Relaxed structures from a DFT study of interstitial O near the interface of amorphous HfO2 on amorphous Al2O3

They can include metastable forms and reference structures, such as a clean host or a free molecule. Learned potentials proposed many of the starting structures, and made any amorphous part.

A periodic cell (Al52Hf40O159, charge -2), relaxed in r2SCAN:
251
Lattice="11 0 0 0 11 0 0 0 23.3476" pbc="T T T"
Al 7.783 5.745 -0.002
O 0.761 4.529 0.143
Hf 0.041 6.561 0.259
Hf 1.189 9.509 0.314
Hf 4.695 2.32 0.447
O 2.415 0.175 0.505
O 9.674 3.084 0.496
O 3.759 5.456 0.491
O 7.112 7.26 0.637
Hf 8.162 1.855 0.807
Hf 4.495 10.009 0.95
O 1.754 7.613 1.117
O 10.017 8.213 1.14
Hf 8.041 8.961 1.081
O 4.417 7.834 1.301
O 8.599 10.993 1.446
O 7.47 4.949 1.572
O 0.99 1.945 1.664
O 6.297 9.858 1.759
Hf 5.332 5.83 1.85
O 4.379 1.155 1.995
O 5.044 3.767 1.962
O 10.166 5.624 1.997
Hf 0.054 3.768 2.154
O 0.849 9.854 2.314
O 7.005 1.756 2.556
O 3.407 9.932 2.622
Hf 2.33 0.729 2.756
O 1.622 4.404 3.041
Hf 2.849 7.986 3.028
Hf 10.609 8.363 3.143
O 8.392 9.038 3.154
Hf 8.39 5.236 3.328
O 3.851 6.263 3.276
Hf 7.333 10.906 3.383
O 9.525 3.457 3.519
O 6.571 6.439 3.458
O 1.115 7.188 3.607
Hf 5.271 2.626 3.667
O 3.448 1.845 4.117
O 9.352 6.943 4.153
O 7.067 3.928 4.327
O 8.95 0.56 4.44
O 1.228 0.842 4.421
O 4.483 4.222 4.616
Hf 2.57 5.153 4.619
O 6.261 9.701 4.627
Hf 7.383 7.915 4.714
O 3.107 8.508 4.909
O 10.688 9.157 4.954
O 6.457 1.476 5.071
Hf 8.37 2.486 5.059
Hf 10.733 0.098 5.483
O 1.88 3.493 5.568
Hf 5.634 5.524 5.712
O 7.676 6.025 5.768
O 5.685 7.556 5.815
O 4.137 0.227 5.985
O 1.191 6.051 5.965
Hf 4.558 9.25 5.966
Hf 2.625 1.615 6.115
O 9.97 5.025 6.132
Hf 10.354 7.142 6.074
O 10.233 2.061 6.193
O 8.487 8.584 6.215
O 3.71 5.93 6.377
O 1.366 10.991 6.808
O 8.018 3.112 6.917
O 4.333 2.742 7.021
Hf 0.591 4.067 7.015
Hf 5.59 1.159 7.195
O 0.73 8.206 7.251
O 9.829 10.587 7.363
O 7.669 0.752 7.529
Hf 8.352 5.043 7.501
Hf 2.358 6.987 7.542
O 6.199 4.948 7.552
O 5.834 10.02 7.579
O 3.58 8.654 7.722
Hf 7.857 9.767 7.66
O 1.573 2.355 7.837
O 9.454 6.885 7.849
Hf 9.354 1.75 8.115
O 1.624 5.208 8.28
O 10.047 3.753 8.416
Hf 0.549 9.938 8.353
O 3.869 0.624 8.557
Hf 4.957 3.962 8.854
O 5.993 2.174 8.957
O 10.825 0.736 9.372
Hf 4.258 9.722 9.376
O 8.331 5.387 9.532
O 8.305 9.262 9.471
Hf 2.359 1.581 9.559
O 4.251 5.785 9.552
O 3.181 3.447 9.666
O 1.978 7.255 9.685
O 2.048 10.302 9.695
O 5.706 8.273 9.783
Hf 9.308 7.304 9.86
O 10.867 8.686 9.887
O 8.77 2.214 9.996
Hf 2.312 5.308 10.224
O 5.816 10.727 10.379
Hf 9.602 4.069 10.544
O 0.787 3.981 10.574
O 5.746 3.755 10.802
Hf 5.902 1.65 10.904
O 10.384 6.094 11.053
O 3.5 8.835 11.108
O 3.914 1.438 11.167
Hf 4.815 7.146 11.155
Hf 1.448 8.805 11.228
Hf 10.107 0.824 11.296
Hf 7.159 9.469 11.299
O 1.402 1.5 11.447
O 8.139 7.658 11.378
O 8.027 0.463 11.755
O 3.134 6.08 11.996
O 10.26 2.65 12.06
Al 0.946 3.201 12.147
O 8.336 4.299 12.144
O 6.261 6.106 12.108
O 0.009 10.15 12.07
Al 6.578 4.388 12.214
O 5.771 8.465 12.439
Al 2.843 1.231 12.613
O 6.476 2.268 12.821
Al 10.695 6.258 12.787
O 1.035 7.471 12.825
Al 7.385 7.33 12.999
O 0.618 4.763 13.125
O 2.162 10.56 13.225
O 2.289 2.915 13.316
O 7.884 9.193 13.255
Al 8.129 1.364 13.401
O 4.334 0.663 13.581
O 9.068 6.312 13.617
Al 2.64 6.699 13.608
O 9.832 0.733 13.662
Al 0.369 10.685 13.847
O 6.657 4.521 14.036
Al 8.437 4.56 14.048
O 3.418 8.244 14.087
Al 5.639 1.581 14.248
Al 3.628 10.062 14.211
O 8.705 2.812 14.355
O 4.402 5.887 14.462
O 7.025 0.498 14.576
Al 1.532 4.113 14.642
Al 6.997 9.677 14.687
O 6.761 7.362 14.785
O 0.885 1.221 14.899
Al 10.276 2.122 14.926
Al 4.887 7.583 14.952
O 1.956 5.863 15.061
Al 5.375 4.628 15.182
O 5.246 9.512 15.208
O 10.841 9.673 15.216
O 10.874 3.819 15.39
O 5.204 2.776 15.498
O 3.197 10.908 15.747
O 8.482 5.215 15.86
Al 8.25 7.318 15.896
O 8.218 9.186 15.887
Al 2.244 1.394 15.996
O 2.441 3.239 15.957
O 10.026 7.094 16.222
O 9.708 1.239 16.355
Al 9.353 10.448 16.431
Al 10.299 5.21 16.457
Al 0.085 8.481 16.487
O 4.285 7.34 16.644
Al 2.356 6.305 16.781
O 5.854 4.923 16.92
Al 4.389 10.318 16.976
O 1.647 7.949 17.144
Al 5.569 2.38 17.237
O 0.801 5.523 17.349
O 7.295 2.909 17.425
Al 7.633 4.766 17.373
O 5.419 0.683 17.499
O 7.377 7.094 17.489
Al 8.598 1.738 17.594
O 8.085 0.074 17.689
O 2.54 1.583 17.715
Al 2.562 3.421 17.749
O 10.417 9.713 17.658
Al 5.625 7.591 17.756
O 3.225 5.187 17.898
O 5.539 9.306 17.947
O 9.666 4.448 18.001
O 2.982 10.1 18.162
O 4.436 3.168 18.436
Al 4.916 4.99 18.478
Al 6.796 10.364 18.618
Al 2.138 8.691 18.669
O 1.211 3.544 18.942
Al 0.223 5.043 19.01
O 7.657 5.172 19.127
Al 2.712 0.535 19.216
O 9.216 2.111 19.175
O 5.331 6.606 19.162
Al 8.005 7.052 19.277
Al 10.72 10.392 19.257
O 0.882 0.66 19.52
O 9.709 7.032 19.546
O 7.589 8.942 19.455
Al 8.864 3.898 19.617
O 0.741 9.034 19.714
O 1.124 6.295 19.939
O 3.091 7.938 19.913
O 6.714 0.472 20.104
Al 1.017 2.315 20.195
O 2.768 1.998 20.289
O 5.362 4.47 20.272
Al 3.986 3.227 20.379
O 9.476 10.805 20.407
Al 8.289 1.308 20.524
Al 0.029 7.603 20.471
O 3.806 10.666 20.5
O 10.32 4.283 20.566
Al 2.703 6.332 20.754
O 7.861 3.077 20.864
Al 5.748 6.133 20.972
O 7.257 7.063 20.993
O 2.981 4.549 21.092
Al 3.993 8.916 21.122
Al 7.246 8.804 21.17
Al 5.29 0.35 21.253
O 5.084 2.276 21.405
Al 6.4 3.521 21.639
O 5.659 9.419 21.56
O 4.332 6.988 21.699
O 0.49 2.427 21.9
O 0.088 8.125 22.185
Al 9.533 10.658 22.157
O 8.469 1.043 22.303
Al 10.391 3.892 22.356
O 6.422 5.136 22.387
O 1.94 6.361 22.393
O 8.38 9.338 22.427
O 9.442 5.562 22.718
O 3.117 8.986 22.746
Al 2.504 4.582 22.873
O 0.075 10.984 22.889
O 5.153 0.436 23.026
O 2.83 2.82 23.212
Al 1.351 1.565 23.276
O 6.62 2.759 23.289
Al 3.309 7.171 23.338

A periodic cell (Al52Hf40O159), relaxed in r2SCAN:
251
Lattice="11 0 0 0 11 0 0 0 23.3476" pbc="T T T"
Al 3.312 7.186 0.03
O 0.763 4.535 0.143
Hf 0.042 6.572 0.254
Hf 1.222 9.543 0.337
Hf 4.723 2.313 0.435
O 2.445 0.204 0.501
O 9.686 3.084 0.511
O 3.755 5.489 0.55
O 7.061 7.28 0.627
Hf 8.184 1.841 0.808
Hf 4.533 10.014 0.996
O 1.717 7.641 1.19
O 9.975 8.186 1.184
Hf 8.039 8.957 1.154
O 4.421 7.854 1.344
O 8.56 10.969 1.492
O 7.497 5.002 1.563
O 1.012 1.958 1.668
Hf 5.389 5.855 1.842
O 5.086 3.784 1.93
O 4.41 1.167 2.001
O 10.211 5.636 2.012
O 6.269 9.823 1.982
Hf 0.086 3.776 2.151
O 0.831 9.908 2.318
O 7.061 1.77 2.584
O 3.385 9.955 2.619
Hf 2.367 0.766 2.75
O 1.66 4.423 3.046
Hf 2.927 8.002 3.087
Hf 10.696 8.346 3.138
O 8.435 9.055 3.223
Hf 8.451 5.258 3.304
O 3.94 6.294 3.344
O 9.551 3.471 3.515
O 6.638 6.482 3.483
Hf 7.383 10.944 3.459
Hf 5.301 2.655 3.638
O 1.217 7.203 3.74
O 3.509 1.837 4.139
O 9.449 6.941 4.16
O 7.098 3.976 4.325
O 9.024 0.609 4.43
O 1.294 0.897 4.439
O 4.517 4.233 4.62
Hf 2.612 5.155 4.614
Hf 7.54 7.903 4.768
O 3.284 8.618 4.932
O 10.791 9.185 4.941
O 6.449 1.532 5.033
Hf 8.393 2.528 5.063
O 6.724 9.844 5.194
Hf 10.795 0.124 5.446
O 1.917 3.502 5.565
Hf 5.704 5.566 5.642
O 7.738 6.041 5.771
O 5.767 7.612 5.806
O 4.202 0.248 6.074
Hf 2.638 1.624 6.107
O 10.03 5.034 6.073
O 1.322 6.013 6.059
Hf 10.528 7.146 6.076
Hf 4.632 9.26 6.15
O 10.293 2.112 6.184
O 8.738 8.445 6.264
O 3.808 5.919 6.449
O 1.417 0.009 6.815
O 8.066 3.203 6.904
O 4.351 2.824 6.997
Hf 0.603 4.089 6.989
O 7.72 0.891 7.214
Hf 5.631 1.251 7.185
O 0.914 8.204 7.299
Hf 7.849 9.902 7.266
O 9.878 10.626 7.312
O 6.244 5.027 7.531
Hf 8.414 5.094 7.484
Hf 2.508 6.914 7.685
O 1.599 2.416 7.817
O 5.857 10.174 7.809
O 9.712 6.766 7.888
O 3.683 8.67 7.873
Hf 9.386 1.754 8.057
Hf 0.596 9.938 8.336
O 10.05 3.759 8.414
O 1.477 5.281 8.403
O 3.804 0.791 8.667
Hf 4.877 4.029 8.651
O 5.979 2.312 8.95
O 8.298 8.885 8.996
O 10.968 0.828 9.336
O 4.075 5.908 9.292
O 8.342 5.429 9.548
Hf 4.231 9.947 9.461
O 8.443 10.287 9.483
Hf 2.151 1.675 9.623
O 3.164 3.521 9.67
O 2.068 10.315 9.743
O 8.773 2.139 9.945
Hf 9.466 7.21 9.857
O 2.121 7.278 9.92
O 10.908 8.694 9.891
O 5.753 8.463 10.03
Hf 2.124 5.207 10.306
O 0.771 3.7 10.546
Hf 9.541 3.965 10.502
O 5.711 10.927 10.575
O 5.599 4.005 10.776
Hf 5.547 1.899 10.914
Hf 4.523 7.113 10.867
O 10.568 5.969 10.998
Hf 7.196 9.62 11.041
O 3.574 8.907 11.23
Hf 10.11 0.75 11.261
O 3.647 1.541 11.254
Hf 1.464 8.855 11.326
O 8.371 7.902 11.419
O 1.214 1.38 11.603
O 8.165 0.314 11.837
O 8.236 4.415 12.045
O 3.192 5.931 12.005
O 6.145 6.497 12.011
O 10.095 2.624 12.066
Al 6.506 4.746 12.056
O 10.92 10.062 12.115
Al 0.805 3.104 12.226
Al 2.691 1.183 12.73
O 6.415 2.125 12.725
Al 10.735 6.231 12.767
O 1.095 7.411 12.821
Al 7.494 7.348 12.941
O 6.85 9.108 12.991
O 0.578 4.709 13.101
O 2.089 10.435 13.221
Al 8.098 1.346 13.35
O 2.191 2.876 13.356
O 9.053 6.34 13.526
O 4.214 0.634 13.642
Al 2.734 6.599 13.626
O 9.797 0.714 13.711
O 6.566 4.603 13.853
Al 0.304 10.652 13.873
Al 8.352 4.542 13.97
O 3.522 8.189 13.999
Al 5.583 1.546 14.204
O 8.629 2.814 14.306
Al 3.547 10.008 14.261
O 6.986 0.491 14.545
O 4.355 5.868 14.485
Al 1.498 4.058 14.67
O 6.747 7.303 14.722
Al 6.822 9.722 14.661
O 0.847 1.181 14.903
Al 10.206 2.096 14.935
Al 4.891 7.536 15.015
Al 5.373 4.614 15.13
O 1.922 5.816 15.058
O 10.806 9.619 15.221
O 5.165 9.496 15.289
O 5.202 2.811 15.398
O 10.825 3.786 15.372
O 8.207 9.177 15.621
O 8.412 5.196 15.789
O 3.051 10.793 15.785
Al 8.191 7.3 15.882
Al 2.178 1.33 16.047
O 2.396 3.185 15.985
O 9.966 7.066 16.2
O 9.634 1.198 16.344
Al 10.234 5.171 16.436
Al 9.314 10.401 16.358
Al 0.045 8.438 16.508
O 4.311 7.349 16.683
Al 2.257 6.246 16.798
O 5.846 4.891 16.881
Al 4.34 10.299 16.998
O 1.621 7.915 17.147
Al 5.497 2.402 17.163
O 5.282 0.731 17.319
Al 7.63 4.66 17.332
O 7.241 2.846 17.378
O 0.711 5.506 17.358
O 7.358 7.17 17.487
Al 8.5 1.641 17.581
O 10.338 9.678 17.643
O 8.006 10.961 17.626
O 2.474 1.547 17.756
Al 2.531 3.385 17.778
Al 5.615 7.626 17.814
O 9.575 4.374 17.938
O 3.186 5.177 17.887
O 5.526 9.343 18.035
O 2.962 10.07 18.212
O 4.399 3.169 18.418
Al 4.896 4.985 18.451
Al 2.118 8.653 18.682
Al 6.874 10.24 18.721
O 1.165 3.549 18.953
Al 0.152 5.054 19.037
O 9.143 2.042 19.145
O 7.614 5.13 19.076
O 5.323 6.587 19.18
Al 10.693 10.371 19.242
Al 2.69 0.509 19.259
Al 8.007 6.971 19.28
O 9.73 6.883 19.514
O 7.643 8.849 19.534
O 0.855 0.63 19.564
Al 8.817 3.837 19.587
O 0.686 8.986 19.68
O 3.066 7.927 19.946
O 1.117 6.261 19.975
O 6.711 0.433 20.102
Al 0.998 2.307 20.198
O 2.751 1.998 20.296
O 5.357 4.439 20.269
Al 3.975 3.22 20.399
O 9.448 10.758 20.406
Al 8.278 1.274 20.545
O 10.26 4.239 20.548
Al 0.003 7.565 20.47
O 3.792 10.658 20.553
Al 2.691 6.327 20.788
O 7.839 3.04 20.861
Al 5.719 6.097 20.987
O 7.276 6.971 21.032
O 2.991 4.554 21.132
Al 3.989 8.899 21.146
Al 7.254 8.712 21.249
Al 5.301 0.314 21.273
O 5.069 2.252 21.437
Al 6.392 3.501 21.644
O 5.67 9.382 21.553
O 4.33 6.985 21.724
O 0.493 2.435 21.91
O 0.052 8.119 22.181
Al 9.543 10.608 22.156
O 8.491 1.008 22.317
Al 10.382 3.89 22.356
O 6.373 5.106 22.419
O 1.945 6.386 22.436
O 8.371 9.311 22.487
O 9.441 5.565 22.722
O 3.133 8.986 22.789
Al 2.519 4.597 22.912
O 0.08 10.969 22.892
O 5.241 0.401 23.061
O 2.852 2.836 23.237
Al 1.375 1.591 23.274
O 6.651 2.742 23.295
Al 7.765 5.775 23.303

A periodic cell (Al52Hf40O159, charge -1, net moment 1 μB), relaxed in r2SCAN:
251
Lattice="11 0 0 0 11 0 0 0 23.3476" pbc="T T T"
Al 3.325 7.164 -0.001
O 0.766 4.516 0.142
Hf 0.069 6.557 0.241
Hf 1.202 9.501 0.335
Hf 4.701 2.305 0.448
O 2.424 0.171 0.525
O 9.675 3.085 0.507
O 3.775 5.45 0.504
O 7.161 7.256 0.62
Hf 8.172 1.85 0.795
Hf 4.533 9.993 0.949
O 1.779 7.609 1.134
O 10.099 8.253 1.136
Hf 8.095 8.945 1.062
O 4.448 7.831 1.299
O 8.625 10.995 1.446
O 7.49 4.962 1.59
O 0.991 1.938 1.68
O 6.345 9.837 1.738
Hf 5.362 5.815 1.839
O 4.41 1.161 2.007
O 5.069 3.761 1.957
O 10.198 5.657 2.007
Hf 0.073 3.777 2.156
O 0.921 9.843 2.351
O 7.059 1.764 2.593
O 3.471 9.947 2.634
Hf 2.349 0.721 2.763
O 1.656 4.409 3.014
Hf 2.918 8.01 3.041
Hf 10.689 8.305 3.149
O 8.455 9.033 3.133
O 3.91 6.284 3.289
Hf 7.407 10.898 3.339
Hf 8.421 5.26 3.35
O 6.582 6.464 3.466
O 9.555 3.498 3.556
O 1.221 7.147 3.633
Hf 5.28 2.635 3.676
O 3.468 1.834 4.134
O 9.421 6.96 4.174
O 7.083 3.96 4.33
O 1.249 0.852 4.443
O 8.962 0.556 4.48
O 4.486 4.233 4.6
Hf 2.565 5.21 4.59
O 6.303 9.754 4.613
Hf 7.435 7.951 4.693
O 3.187 8.553 4.932
O 10.802 9.148 4.952
Hf 8.382 2.501 5.074
O 6.448 1.56 5.155
Hf 10.764 0.097 5.499
O 1.878 3.539 5.55
Hf 5.681 5.58 5.608
O 7.727 6.061 5.713
O 5.773 7.627 5.86
O 1.238 6.114 5.993
Hf 4.635 9.318 5.974
O 4.168 0.289 6.069
Hf 2.622 1.649 6.118
Hf 10.4 7.216 6.127
O 8.567 8.71 6.116
O 10.259 2.075 6.184
O 10.013 5.133 6.206
O 3.776 6.009 6.303
O 1.411 0.014 6.838
O 8.07 3.174 6.918
O 4.318 2.816 7.01
Hf 0.632 4.138 7.006
Hf 5.645 1.245 7.203
O 0.806 8.213 7.347
O 9.904 10.621 7.418
O 7.727 0.814 7.534
O 6.211 5.005 7.472
Hf 8.353 5.118 7.503
Hf 2.516 7.043 7.541
Hf 7.927 9.825 7.595
O 5.888 10.116 7.633
O 1.575 2.421 7.832
O 9.333 7.046 7.832
O 3.673 8.762 7.77
Hf 9.42 1.808 8.123
O 1.877 5.195 8.178
O 10.069 3.776 8.408
Hf 0.628 9.963 8.402
O 3.851 0.786 8.657
Hf 4.861 4.023 8.674
O 6.001 2.351 8.939
O 4.213 5.882 9.334
O 10.979 0.829 9.391
O 8.415 9.287 9.394
Hf 4.247 9.92 9.416
O 8.321 5.442 9.539
Hf 2.216 1.692 9.632
O 0.065 5.942 9.645
O 3.178 3.502 9.71
O 2.329 7.387 9.782
O 2.113 10.368 9.776
Hf 9.471 7.311 9.876
O 8.884 2.221 10.038
O 5.761 8.463 9.996
O 10.993 8.722 9.973
Hf 2.109 5.317 10.168
O 5.841 10.942 10.374
Hf 9.644 4.168 10.518
O 0.821 3.8 10.615
O 5.617 3.95 10.819
Hf 5.617 1.874 10.897
Hf 4.511 7.138 10.86
Hf 7.236 9.609 11.05
Hf 10.168 0.916 11.315
O 3.729 1.484 11.261
O 3.618 8.979 11.258
O 10.104 6.066 11.425
Hf 1.508 8.945 11.382
O 8.292 7.873 11.468
O 1.285 1.47 11.612
O 8.227 0.283 11.784
O 3.111 5.99 11.956
O 8.218 4.437 12.13
Al 6.49 4.74 12.082
O 6.085 6.474 12.05
O 10.971 10.154 12.114
O 10.178 2.748 12.169
Al 0.885 3.222 12.27
Al 2.735 1.218 12.733
O 6.455 2.04 12.738
O 1.071 7.483 12.872
Al 10.695 6.335 13.027
Al 7.421 7.348 12.953
O 6.778 9.103 12.991
O 0.622 4.812 13.201
O 2.114 10.444 13.218
Al 8.092 1.283 13.364
O 2.251 2.928 13.397
Al 2.68 6.595 13.602
O 4.23 0.625 13.655
O 9.802 0.716 13.707
O 8.957 6.479 13.759
O 6.509 4.535 13.889
Al 0.324 10.662 13.875
Al 8.291 4.473 14
O 3.506 8.172 13.996
Al 5.61 1.503 14.218
O 8.592 2.758 14.348
Al 3.561 10 14.259
O 4.309 5.806 14.462
O 6.994 0.424 14.57
Al 1.515 4.099 14.714
O 6.664 7.309 14.733
Al 6.797 9.646 14.68
O 0.867 1.191 14.883
Al 10.211 2.095 14.919
Al 4.838 7.474 14.997
Al 5.303 4.549 15.145
O 1.922 5.861 15.101
O 10.826 9.605 15.21
O 5.131 9.484 15.312
O 5.191 2.727 15.447
O 10.832 3.768 15.388
O 8.23 9.121 15.583
Al 8.242 7.204 15.744
O 8.417 5.136 15.798
O 3.069 10.82 15.781
Al 2.189 1.35 16.036
O 2.412 3.207 16.007
O 10.01 7.019 16.199
O 9.673 1.177 16.337
Al 9.301 10.376 16.337
Al 10.26 5.146 16.462
Al 0.047 8.421 16.506
O 4.256 7.276 16.669
Al 2.309 6.261 16.828
O 5.812 4.868 16.877
Al 4.327 10.273 16.993
Al 5.512 2.342 17.21
O 1.614 7.909 17.166
Al 7.595 4.679 17.328
O 7.244 2.84 17.381
O 0.755 5.47 17.366
O 7.375 7.097 17.409
O 5.333 0.658 17.456
Al 8.522 1.641 17.552
O 10.324 9.66 17.629
O 7.993 10.968 17.569
O 2.502 1.546 17.746
Al 5.626 7.564 17.746
Al 2.532 3.386 17.796
O 3.192 5.16 17.945
O 9.605 4.381 17.965
O 5.496 9.272 17.98
O 2.945 10.061 18.194
O 4.415 3.141 18.437
Al 4.905 4.962 18.473
Al 6.785 10.292 18.625
Al 2.108 8.651 18.689
O 1.166 3.516 18.965
Al 0.166 5.021 19.033
O 9.143 2.041 19.125
O 7.608 5.123 19.069
O 5.342 6.577 19.149
Al 2.691 0.498 19.244
Al 7.999 6.996 19.221
Al 10.683 10.362 19.221
O 7.609 8.889 19.436
O 0.856 0.617 19.539
O 9.713 6.913 19.491
Al 8.816 3.837 19.578
O 0.678 8.986 19.679
O 3.064 7.909 19.933
O 1.107 6.247 19.963
O 6.7 0.43 20.076
Al 0.998 2.278 20.208
O 2.751 1.973 20.299
O 5.345 4.449 20.28
Al 3.973 3.202 20.392
O 9.449 10.776 20.383
Al 8.261 1.274 20.514
Al 10.995 7.552 20.452
O 3.797 10.639 20.515
O 10.259 4.228 20.55
O 7.823 3.035 20.835
Al 2.691 6.302 20.764
Al 5.752 6.11 20.967
O 7.277 7.017 20.963
O 2.975 4.524 21.111
Al 3.997 8.885 21.126
Al 5.289 0.32 21.248
Al 7.262 8.757 21.159
O 5.078 2.249 21.407
O 5.675 9.389 21.54
Al 6.387 3.503 21.636
O 4.342 6.971 21.699
O 0.484 2.412 21.914
Al 9.549 10.643 22.131
O 0.076 8.082 22.158
O 8.481 1.027 22.293
Al 10.387 3.879 22.352
O 6.432 5.119 22.391
O 1.955 6.35 22.412
O 8.399 9.317 22.407
O 9.461 5.547 22.718
O 3.13 8.976 22.756
Al 2.514 4.569 22.892
O 0.086 10.958 22.882
O 5.173 0.417 23.024
O 2.834 2.807 23.228
Al 1.357 1.559 23.29
O 6.625 2.746 23.289
Al 7.803 5.725 23.343
